Computed values

Calculations on an N atom (bonded to 2 C and Ta, and to Hf of the surface) of intact adsorbed Ta(NMe2)5 on amorphous HfO2 with 6.7 OH groups/nm² (areal coverage of 0.84 per square nanometer) with HSE06 ΔSCF on r2SCAN+rVV10 geometries (remark: not checked against measurements; one small patch, and a learned potential made the glass; a bond of the surface opens) yield a N 1s binding energy shift with respect to N bonded to 2 C and Ta in gaseous pentakis(dimethylamido)tantalum, average of 5 such atoms of -0.22 eV.

With HSE06 ΔSCF, we obtain for an N atom (bonded to 3 Si at 1.67 to 1.75 Å; bonded to the added Si; 6.4 Å into the amorphous Si3N4 from the other interface) at interstitial Si (charge +2; 6.8 Å into the amorphous Si3N4 from the interface) in a stack of SiO2 film on Si3N4 (remark: atoms' shifts narrowly missed their lab check; one small model of the interface; includes a wider rearrangement of the stack; a bond of the stack has broken; not converged with the cell's size) a ΔEB(N 1s) referenced to the average line position inside the a-Si3N4 layer without the defect of 0.56 eV.

Calculations on an N atom (bonded to 3 H, and to Co of the surface) of intact adsorbed NH3 on Co(0001) (clean surface) (areal coverage of 1.19 per square nanometer) with RPBE ΔSCF on r2SCAN+rVV10 geometries (remark: not checked against measurements) yield a N 1s BE shift from N with 3 bonded H neighbors in NH3 vapor (WF of the adsorbate-free surface added) of -0.76 eV.

With r2SCAN ΔSCF on r2SCAN+rVV10 geometries, we obtain for an N atom (in C4H12N2Ti; bonded to 2 C and Ti, and to Ir of the surface) of the adsorbed product of the step Ti(NMe2)3* → Ti(NMe2)2* + NMe2* (earlier: Ti(NMe2)4 dissociates at its bond to NMe2) on Ir(111) (clean surface) (areal coverage of 0.98 per square nanometer) (remark: not checked against measurements; the product may have lower forms) a N 1s binding energy shift with respect to N bound to 2 C and one Ti in gas-phase TDMAT (work function of the adsorbate-free surface added) of 1.21 eV, an initial-state part of the N 1s shift (relative to N bonded to 2 C and Ti in gaseous Ti(NMe2)4, after adding the adsorbate-free surface's work function) of 3.46 eV and a final-state (screening) part of the N 1s shift (relative to N bonded to 2 C and Ti in gaseous Ti(NMe2)4, after adding the adsorbate-free surface's work function) of -2.25 eV.

Calculations on a substitutional Al impurity at the B site next to a substitutional Si impurity at the B site in hexagonal BN (at the measured lattice, charge +1, atom: N with 1 B at 1.41 Å, 1 Si at 1.63 Å and 1 Al at 1.77 Å, 1.6 Å from the defect) with PBEsol ΔSCF on r2SCAN geometries (remark: such values missed their lab check) yield a N 1s core-level binding energy shift from the defect-free crystal of -0.33 eV.

Calculations on an N atom (bonded to 3 Ga at 1.87 to 2.00 Å and 1 Al at 1.94 Å; 3.2 Å from the defect's centre; 1.0 Å into the Al0.25Ga0.75N from the interface at the Ga face (0001) of GaN) at an N vacancy (charge +3; 1.6 Å into the GaN from the interface at the Ga face (0001) of GaN) in a stack of Al0.25Ga0.75N grown pseudomorphically on GaN(0001) with HSE06 ΔSCF (remark: atoms' shifts narrowly missed their lab check; one small model of the interface; the alloy is an ordered stand-in; includes this model's interface dipole) yield a N 1s core-level shift relative to the mean binding energy inside defect-free GaN of 1.41 eV.

With r2SCAN ΔSCF on HSE06 geometries, we obtain for an N atom (bonded to 2 Al at 1.89 to 2.15 Å and 2 Ga at 1.94 to 1.96 Å; 3.2 Å from the defect's centre; 0.8 Å into the Al0.25Ga0.75N from the interface at the N face (000-1) of Al0.25Ga0.75N) at an N dangling bond (backed by three Al) (charge 0; spin moment 1 μB; 1.3 Å into the Al0.25Ga0.75N from the interface at the N face (000-1) of Al0.25Ga0.75N) in a stack of Al2O3 on Al0.25Ga0.75N(0001) (remark: atoms' shifts narrowly missed their lab check; one small model of the interface; the glass has partly ordered; the mean of any spin-split line) a N 1s core-level shift relative to the mean binding energy inside defect-free Al0.25Ga0.75N of -0.39 eV.

With RPBE ΔSCF on r2SCAN+rVV10 geometries, we obtain for an N atom (in C4H12NSi; bonded to 2 C and Si, and to Ta of the surface) of reacted SiMe2(NMe2)2 (split into C4H12NSi (on Ta) and C2H6N (on Ta)) on bare θ-TaN(0001), ending in Ta (areal coverage of 1.12 per square nanometer) (remark: not checked against measurements; the surface is metastable, as it has a lower form; other products may be lower) a N 1s CLS (reference: N bonded to 2 C and Si in gaseous BDMADMS, adsorbate-free surface WF added) of 0.40 eV.